We ran GGA-PBEsol on Ta4Mn3Fe in Pmmm and found that its near-Fermi-level density of states (DOS, window half-width ≈ 0.4 eV) is 0.616 states/eV per atom, its near-E_F spin polarization is 24.28 % and its largest on-site spin moment is 0.647 Bohr magnetons.

When zeta-Nb4C3 is calculated with LDA, the near-Fermi-level density of states (DOS, window half-width ≈ 0.4 eV) is 0.353 states/eV per atom.

We ran GGA-PBEsol on BaSb2 in P21/m and found that its near-Fermi-level density of states (DOS, window half-width ≈ 0.4 eV) is 0.291 states/eV per atom.

We ran mBEEF on ruthenium dinitride (RuN2) in Pnnm and found that its near-Fermi-level density of states (DOS, window half-width ≈ 0.4 eV) is 0.407 states/eV per atom.

We ran TPSS on B1 zinc sulphide and found that its near-Fermi-level density of states (DOS, window half-width ≈ 0.4 eV) is 0.214 states/eV per atom.

We ran HISS on TiAg in Pmma and found that its near-Fermi-level density of states (DOS, window half-width ≈ 0.4 eV) is 0.535 states/eV per atom, its near-E_F spin polarization is 2.03 % and its largest on-site spin moment is 1.441 Bohr magnetons.

When ZrSnSSe3 in Cm is calculated with rVV10, the near-Fermi-level density of states (DOS, window half-width ≈ 0.4 eV) is 0.334 states/eV per atom.

When MnFeNi4Si2 in P4/mmm is calculated with HSEsol, the near-Fermi-level density of states (DOS, window half-width ≈ 0.4 eV) is 0.185 states/eV per atom, the near-E_F spin polarization is 34.81 % and the largest on-site spin moment is 3.830 Bohr magnetons.

When Sc2Ir4SnGe in P4/mmm (m/n superlattice, m = 1, n = 1) is calculated with SCAN, the near-Fermi-level density of states (DOS, window half-width ≈ 0.4 eV) is 0.232 states/eV per atom.

When TiPt2Se6 in R-3 is calculated with rev-vdW-DF2, the near-Fermi-level density of states (DOS, window half-width ≈ 0.4 eV) is 0.577 states/eV per atom.

When Cu3Li in Pm-3m is calculated with r²SCAN, the near-Fermi-level density of states (DOS, window half-width ≈ 0.4 eV) is 0.286 states/eV per atom.

We ran LAK on PtAuIn3 in P2/m (1 + 1 superlattice) and found that its near-Fermi-level density of states (DOS, window half-width ≈ 0.4 eV) is 0.277 states/eV per atom.